Calculations on Rh(CH₂CHCH₂)₃ on the (111) surface of rhodium precovered with 5.1 hydrogen atoms per nm² (1.57 nm² cell) with rev-vdW-DF2 yield a d_min(C–Rh), adsorbate C to surface Rh of 2.18 Å, a max. Rh-C bond length (adsorbate) of 2.45 Å and a longest intra-adsorbate C-C bond length of 1.46 Å.